First-principles data

added Cu atom in a-HfO2, charge 0, mean over cells / DD-PBE0 on r2SCAN geometries (remark: not checked against measurements; a learned potential made the glass; charge or spin leaves the guest in some cells; a lower path may be missing; a saddle is unconfirmed; an electronic state is unsure) / barrier to migrate 10 Å from its lowest site 1.98 eV